Calculated properties

[B2GP-PLYP-D3(BJ)//ωB97X-D3(BJ)] gas-phase ion-pair formation e⁻ + Br2 → Br⁺ + Br⁻ + e⁻, parent molecule: bromine (remark: not checked against measurements): thermochemical threshold energy at 0 K = 10.23 eV
[PBEsol on r2SCAN+rVV10 geometries] vacuum-separated Hf0.5Zr0.5O2 (011) slab containing 8 cation planes and constructed from the non-centrosymmetric orthorhombic structure (space group Pca2_1), polar axis c, Hf and Zr in alternate planes, at -3% biaxial strain, bare, faces named by its polarization as cut (remark: not checked against measurements): energy of the equally strained crystal that it was cut from relative to the bulk monoclinic (P21/c) phase without strain = 121.2 meV per cation
[HSE06-D3(BJ)//r2SCAN+rVV10] LaF3(0001), reaction La* + 3 F* + CH3SH(g) → La vacancy + LaF2(SCH3)(g) + HF(g) at a top La atom (originally bonded to 9 F), 1.33 nm² slab cell (remark: r2SCAN+rVV10 missed its lab check on which materials etch): overall reaction energy per atom removed = 6.74 eV
[r2SCAN+rVV10] Ru2/Ru(0001), lowest-energy isomer identified, without surface reaction (remark: this method missed its lab check): binding energy per atom against isolated adatoms (positive if bound) = 0.12 eV, energy to detach one atom as an isolated adatom = 0.23 eV, energy per atom relative to the bulk metal = 1.29 eV, binding energy per atom against free atoms (positive if bound) = 5.38 eV
[DD-RSH-CAM] Si2ON2 (Cmc21), Nb-for-Si substitution (remark: less sure for a partly filled d or f shell; the host's gap may be too wide; this method missed its lab check): transition level above valence band (+1/0) = 3.98 eV, transition level below conduction band (+1/0) = 4.13 eV, transition level above valence band (0/-1) = 5.58 eV, transition level below conduction band (0/-1) = 2.53 eV, transition level above valence band (-1/-2) = 7.15 eV, transition level below conduction band (-1/-2) = 0.95 eV
[DFT-PBEsol] Mo (Im-3m), biaxial tension, ε_xx = ε_yy, σ_zz = 0, z ⊥ (111) (remark: not checked against measurements; in r2SCAN an instability sets in before the peak): ideal biaxial strength (first peak of the true stress) = 40.6 GPa, engineering biaxial strain at the peak stress = 20 %
[DFT-PBEsol] InGaZnO4 (P2/m), Cr_i migration, with its cations ordered, path: the lowest for long-range travel along one line, charge +3 (remark: depends on the cell's size; a rival form or path lies close; the supercell may bias an open shell's anisotropy; not checked against measurements): slope of the migration barrier with tensile biaxial strain in the (001) plane = -186 meV/%, slope of the migration barrier with tensile strain under uniaxial stress along [100] = -106 meV/%
[transition-state theory on HSE06-D3(BJ)//r2SCAN+rVV10] a-Al2O3 with an OH site density of 7.2 sites/nm², reaction O-H* + MoO2Cl2 → O-MoO2Cl* + HCl at a full inhibitor layer of chlorotrimethylsilane (bound by SiMe3Cl + H* → SiC3H9* + HCl; 2.7 per nm²), cell footprint 1.11 nm², gas pressure set to 10 Pa (remark: not checked against measurements; one patch of a glass that a learned potential made; the slab has a lower form; with estimated vibrations): Arrhenius activation energy of the reaction from the adsorbed state (400 °C) = 0.74 eV, log10 of the rate constant of the reaction from the adsorbed state in s⁻¹ (400 °C) = 7.7, log10 of the reverse rate constant in s⁻¹ (400 °C) = 8.5, log10 of the reaction probability per collision (400 °C) = -5.2